La2Au3ZnGa4 in P-4m2, Al substituting for Ga (site 1 of 3), 1 in 16 by HISS → density of states within about 0.4 eV of the Fermi level 0.340 states/eV per atom
rhombohedral PtAgBi$_6$ in R$\bar{3}$, #148, Au$_{Ag}$, 1 out of 4 by DFT-PBEsol (remark: doubtful) → density of states within about 0.4 eV of the Fermi level 0.466 states/eV per atom
tetragonal Ta$_4$V$_3$Rh in P4/mmm, #123, Mo$_{Ta}$, 1 out of 16 by r²SCAN+SOC → density of states within about 0.4 eV of the Fermi level 1.016 states/eV per atom
Hf6Ir5Rh in P-1, neutral Ir-on-Hf antisite (site 1 of 3), 24-atom cell by DFT (LDA) → density of states within about 0.4 eV of the Fermi level 0.521 states/eV per atom
Sc6As3PS2 in C2/m, neutral S-on-As antisite (site 1 of 2), 36-atom cell by DFT-HSE06 → density of states within about 0.4 eV of the Fermi level 0.266 states/eV per atom
monoclinic Co$_8$Ni$_2$Pt in C2/m, #12 by DFT-HSE06 → density of states within about 0.4 eV of the Fermi level 0.355 states/eV per atom, spin polarisation near the Fermi level -40.90 %
tetragonal AuCuIn$_4$ in P4/mmm, #123, neutral Au$_{Cu}$, supercell size: 24 atoms by DFT-HSE06 → density of states within about 0.4 eV of the Fermi level 0.264 states/eV per atom
tetragonal Bi$_2$O$_2$Te (bismuth oxytelluride) in I4/mmm, #139, Lu$_{Bi}$, 1 out of 10 by DFT-PBEsol → density of states within about 0.4 eV of the Fermi level 0.050 states/eV per atom
hexagonal RhAl$_2$ in P$\bar{6}$2m, #189 by rMS-RPBEl → density of states within about 0.4 eV of the Fermi level 0.291 states/eV per atom
tetragonal RhCo$_5$Pt$_2$ in I4/mmm, #139, neutral Va$_{Co}$ (next to 6 Co, 4 Pt and 2 Rh), supercell size: 32 atoms by DFT-PBEsol → density of states within about 0.4 eV of the Fermi level 1.282 states/eV per atom, spin polarisation near the Fermi level -42.10 %, net spin moment of the cell 37.93 μB, largest spin moment on one atom 1.913 μB
Ta2W3C5 in Amm2, neutral W vacancy (site 2 of 2), 30-atom cell by v2-sregTM → density of states within about 0.4 eV of the Fermi level 0.434 states/eV per atom
hexagonal Zr$_6$MnBi$_2$ in P$\bar{6}$2m, #189 by vdW-DF-cx → density of states within about 0.4 eV of the Fermi level 0.972 states/eV per atom, spin polarisation near the Fermi level -0.03 %, largest spin moment on one atom 0.315 μB